| Compound | Symmetry | Case | Functional | Remark | Result |
|---|---|---|---|---|---|
| alpha-quartz silica | - | Hf-B pair (HfSi–BSi), q = -1 | DFT (r2SCAN) | - | Bader charge of one O atom 4.2 Å from the defect center -1.62 e; Bader charge of one Si atom 4.7 Å from the defect center 3.22 e |
| monoclinic hafnium oxide | - | F-Sn pair (F_{i}–Sn_{Hf}), charge -1, atom: O with 2 Hf at 2.04 to 2.05 Å and 1 Sn at 2.15 Å, 2.2 Å from the defect | DFT (r2SCAN) | - | net Bader charge on O in the ground state -1.30 e; shift in the QTAIM atomic charge of O from its value in the defect-free crystal -0.01 e |
| pristine (0001) facet of α-phase Al2O3 | - | surface O atom (bonded to 3 Al, and to Al of the adsorbate; 0.1 Å below the adsorbate-free surface's top heavy atom) beside intact adsorbed AlEt3, surface coverage 0.73 nm⁻² | r2SCAN on r2SCAN+rVV10 geometries | at best metastable, as a reacted form is lower | net Bader charge of the oxygen atom in the ground state -1.69 e; Q_Bader of O (final state, incl. core-hole charge) -0.98 e |
| m-zirconia | - | interstitial N (N_{i}), -1 charge state, on the oxygen site with 3 zirconium neighbors between 2.05 and 2.16 Å | DFT (r2SCAN) | - | Bader charge of one O atom 2.8 Å from the defect center -1.36 e; Bader charge of one O atom 2.9 Å from the defect center -1.36 e; Bader charge of one O atom 3.1 Å from the defect center -1.30 e; Bader charge of one Zr atom 3.1 Å from the defect center 2.66 e; Bader charge of one O atom 3.2 Å from the defect center -1.30 e; Bader charge of one O atom 3.3 Å from the defect center -1.36 e |
| IGZO | P2/m, No. 10 | vacancy-N pair (VO–NO), row-ordered Ga/Zn, charge state +1, at the O site coordinated by 2 Ga (1.88–2.15 Å) and 2 Zn (1.97 Å) | DFT (r2SCAN) | - | Bader charge of one O atom 3.1 Å from the defect center -1.30 e; Bader charge of one O atom 3.5 Å from the defect center -1.31 e; O Bader charge averaged over 2 atoms located 3.9 Å from the center of the defect -1.27 e; Bader charge of one O atom 4.3 Å from the defect center -1.28 e |
| bare W(110) | - | O atom (in C6H5CoO; bonded to C, and to 2 W of the surface) of reacted CoCp(CO)2 (split into C6H5CoO (on W) and CO (on W)), coverage 0.88 per nm² | r2SCAN on r2SCAN+rVV10 geometries | other products may be lower | net Bader charge of the oxygen atom in the ground state -1.13 e; Q_Bader of O (final state, incl. core-hole charge) -0.75 e; adsorbate's uptake of Bader electrons in response to core ionisation (overstates the charge transfer) 0.80 |